{"formula": "tetragonal TiAlCu₂", "sg": "P4mm, no. 99", "xc": "PBEsol", "remark": "without LO-TO splitting", "top zone-centre optical mode [cm⁻¹]": 310}
{"formula": "NaCl-type CsF", "xc": "PBE", "νH": 0.302, "longitudinal sound velocity vl (polycrystalline) [km/s]": 2.757, "transverse sound velocity vt of the polycrystalline aggregate [km/s]": 1.467, "ΘD (elastic) [K]": 159.8, "experiment": "Poisson's ratio 0.323 (NaCl structure, polycrystal, 298 K, Voigt-Reuss-Hill average of single-crystal constants, from single-crystal elastic constants), Debye temperature 245 K"}
{"formula": "tetragonal In₂AlP₃", "sg": "I-4m2, no. 119", "xc": "PBE0@PBE", "theoretical min. direct gap [eV]": 2.803}
{"formula": "tetragonal Ti₂CuAg", "sg": "P4/mmm, no. 123", "xc": "r²SCAN", "lowest zone-center optical phonon frequency (negative if imaginary) [cm⁻¹]": 102.3, "phonon-limited basal-plane resistivity at 300 K [μΩ-cm]": 28.06, "ρph(300 K) along c [μΩ-cm]": 44.74, "electron mean free path at 300 K [nm]": 2.383}